Simulation summary

Task: estimate the rev-vdW-DF2//r2SCAN+rVV10 result for ClF3 on the fluorinated β-Ga2O3(010) surface carrying 2.9 terminal and 8.7 bridging F atoms per nm² (molecularly adsorbed at 0.73 per nm²) (remark: not checked against measurements; the surface is metastable, as it has a lower form).
Answer: adsorption energy (negative if bound) -1.18 eV

Q: What does rev-vdW-DF2 give for 1,2,4-triazole adsorbed on W(110), with half a layer of O in threefold hollows (2×1) (molecularly adsorbed at 0.88 per nm²) (remark: not checked against measurements; at best metastable, as a reacted form is lower in r2SCAN+rVV10)?
A: The adsorption energy (negative if bound) is -1.22 eV.